First-principles data

Formula  Symmetry  Functional  Remark  Surface energy per unit area [J/m²]
(22-1) HfWO4 surface  P2/c  r²SCAN  perhaps lowered by a distortion  0.81
(100) Co14Cu surface  P4_2/mnm  r²SCAN  -  2.38